First-principles data

L12 Fe3Ge | MACE-MPA-0 (machine-learned potential) | E_form: -0.08 eV/atom
Cd4HgS3Se2 (Imm2) | GW (G0W0@r2SCAN) | theoretical min. direct gap: 1.370 eV
TaW3S7Se (Pm), neutral W vacancy (next to 4 S and 2 Se), 24-atom cell, from the pure elements | r2SCAN+SOC (remark: doubtful: it includes the strain energy of another functional's geometry) | energy of formation: 5.37 eV
Cd2SnO4 (cadmium stannate) (C2/m), neutral Cd-on-Sn antisite (Cd_Sn), 28-atom cell, from the pure elements | BLYP (remark: doubtful: it includes the strain energy of another functional's geometry) | energy of formation: 3.69 eV
Pd5AuInSb (Amm2) | r²SCAN | electronic DOS in a window of about ±0.4 eV centered on the Fermi energy: 0.403 states/eV per atom | highest Gamma-point phonon wavenumber of the calculated cell: 187.9 cm^-1 | Pd6InSb–Au6InSb mixing energy (P-6m2 endmembers as reference): -19.68 meV atom⁻¹
(100) W2RuNi surface (I4/mmm), 3.8 Å film | HSE06 | theoretical bandgap energy: 0.00 eV
NiPd5InSn (Amm2) | MACE-MPA-0 (machine-learned potential) | transverse sound velocity v_t of the polycrystalline aggregate: 2.004 km s⁻¹ | θ_D^el: 266.3 K
Y3CuSiS7 (P63), As replacing S (As_S) (site 2 of 3), 1 in 14 | PBEsol | theoretical largest eigenvalue gap in the neighborhood of the Fermi level: 1.181 eV | theoretical occupied-unoccupied gap: 0.000 eV
Ca6NbO8 (Fm-3m), neutral vacancy on the O sublattice (V_O) (5-fold site), 30-atom cell | PBEsol | electronic DOS in a window of about ±0.4 eV centered on the Fermi energy: 0.372 states/eV per atom
HfB (hafnium monoboride) (Cmcm) | HSE06 | theoretical bandgap energy: 0.00 eV; vs lab value: HfB (phase not stated): band gap 0 eV (a metal, no gap)
BaMnAs2O8 (C2/m) | PBEsol (remark: not the ground state) | θ_D^el: 408.2 K
PdZn2F6 (P-31m), neutral H interstitial (H_i), 27-atom cell | HSE06 (remark: doubtful: a missing or small moment may come from starting with too little spin, or none) | electronic DOS in a window of about ±0.4 eV centered on the Fermi energy: 0.260 states/eV per atom
CrPd3 (Pm-3m) | PBEsol+DMFT | maximum dynamically screened moment of a d shell in the paramagnetic state: 4.143 μB | largest instantaneous d-shell magnetic moment: 4.261 μB
YMn2PN (Cmcm) | HSE12s | theoretical bandgap energy: 0.00 eV
MnTe4 (P4/mcc) | PBEsol+SOC (remark: not the ground state) | electronic DOS in a window of about ±0.4 eV centered on the Fermi energy: 0.629 states/eV per atom | largest local magnetic moment (spin contribution): 2.960 μB | magnitude of the largest atomic orbital magnetic moment: 0.043 μB
La2Ni3CuAs4 (P-4m2), Pt replacing Cu (Pt_Cu), 1 in 4 | optB88-vdW | electronic DOS in a window of about ±0.4 eV centered on the Fermi energy: 0.399 states/eV per atom